DFT results

Q: What does r²SCAN give for an O atom (neighbours Ga at 1.91 Å (which has 4 O), Zn at 2.04 Å (4 O), In at 2.19 Å (5 O), In at 2.40 Å (4 O); 2.81 Å from the defect) at interstitial H (charge -1; as H on metal; nearest metals In at 1.8 Å, Ga at 2.7 Å, Zn at 2.8 Å, Ga at 3.1 Å and In at 3.3 Å) in amorphous InGaZnO4 of low density (4.75 g/cm³) (remark: not checked against measurements; a learned potential made the glass; usually not the lowest form at this charge; without the cell's charged background, about 0.2 eV higher per unit of positive charge; with the core hole its sign may differ)?
A: The O 1s BE shift (initial state only) vs. mean O BE of the defect-free film is 0.35 eV and the O 1s binding energy shift in the initial-state approximation, relative to the same atom without the defect is -0.60 eV.